Computed values

CaYRhPt (space group F-43m, No. 216) by r²SCAN → unscreened Drude plasma energy 3.86 eV, lowest plasmon excitation energy 10.86 eV, plasmonic FOM (−Re ε/Im ε) at 633 nm 0.78, solar absorptance of an opaque sample 33 %, visible light transmission (VLT) through a 10 nm film 40 %, average interband ε₂ between 800 and 2500 nm 44